{"compound": "Nb4P5", "space_group": "I4/m", "system": "under biaxial strain of +0.5% in the (001) plane", "method": "DFT-PBEsol", "mean density of states in a window of roughly ±0.2 eV centred on EF [states/eV per atom]": 0.538, "E_strained − E_unstrained [meV per atom]": 0.717, "average of the two in-plane principal stresses (tension taken as positive) [GPa]": 1.778}
{"compound": "NbTa2Fe3", "space_group": "P4/mmm", "method": "r2SCAN+SOC", "mean density of states in a window of roughly ±0.2 eV centred on EF [states/eV per atom]": 0.694, "largest on-site spin moment [μB]": 1.707, "magnitude of the largest atomic orbital magnetic moment [μB]": 0.043}
{"compound": "Zn2LaSi2", "space_group": "P4/mmm", "system": "cell parameters taken from Mg2LaSi2", "method": "vdW-DF2", "mean density of states in a window of roughly ±0.2 eV centred on EF [states/eV per atom]": 0.377}
{"compound": "Ba2Cu6In", "space_group": "P-3m1", "method": "DFT-PBEsol", "mean density of states in a window of roughly ±0.2 eV centred on EF [states/eV per atom]": 0.516, "C11 [GPa]": 50.17, "C12 [GPa]": 59.27, "C13 [GPa]": 54.30, "C33 [GPa]": 80.30, "C44 [GPa]": 28.36}
{"compound": "BeAu2SiTe4", "space_group": "I-42m", "method": "DFT-PBEsol", "mean density of states in a window of roughly ±0.2 eV centred on EF [states/eV per atom]": 0.116}
{"compound": "Ru3Pt2Ni", "space_group": "C2/m", "method": "DFT (LDA)", "mean density of states in a window of roughly ±0.2 eV centred on EF [states/eV per atom]": 1.188}
{"compound": "LiMnSb", "space_group": "P4/nmm", "method": "DFT (LDA)", "remark": "not the ground state", "mean density of states in a window of roughly ±0.2 eV centred on EF [states/eV per atom]": 0.790, "spin polarisation near the Fermi level [%]": -23.31, "largest on-site spin moment [μB]": 3.282, "magnetocrystalline anisotropy K per atom (K > 0 for an easy axis) [meV per atom]": 0.064, "volumetric magnetocrystalline anisotropy Kmc (positive for easy axis, negative for easy plane) [MJ/m³]": 0.491, "local orbital moment on the most magnetic species [μB]": 0.063}
{"compound": "PdO2F5", "space_group": "P1", "system": "P = 1 GPa", "method": "r2SCAN+D3(BJ)", "mean density of states in a window of roughly ±0.2 eV centred on EF [states/eV per atom]": 0.678}
{"compound": "Mn2Fe3Co5", "space_group": "P4/mmm", "method": "BLYP", "mean density of states in a window of roughly ±0.2 eV centred on EF [states/eV per atom]": 1.388, "spin polarisation near the Fermi level [%]": 25.78, "largest on-site spin moment [μB]": 2.010}
{"compound": "Au3In2", "space_group": "R-3m", "method": "r2SCAN-L", "mean density of states in a window of roughly ±0.2 eV centred on EF [states/eV per atom]": 0.330, "ΔE (vs. P-3m1 phase) [meV per atom]": 26.53}
{"compound": "La2InO2", "space_group": "I4/mmm", "system": "under biaxial strain of +0.8% in the (001) plane", "method": "r2SCAN+SOC", "remark": "doubtful: the average over energy may be far from the value at the Fermi level itself, and can even change the other way", "mean density of states in a window of roughly ±0.2 eV centred on EF [states/eV per atom]": 0.929}
{"compound": "ordered In0.8Ga0.2As", "space_group": "R-3m", "method": "MGGAC", "remark": "doubtful", "mean density of states in a window of roughly ±0.2 eV centred on EF [states/eV per atom]": 0.427}